Task: estimate the rMS-RPBEl result for a (101) film of ScTa₂Ga₄ (thickness ≈ 13 Å, indices referred to the ordered cell).
Answer: work function Φ 4.39 eV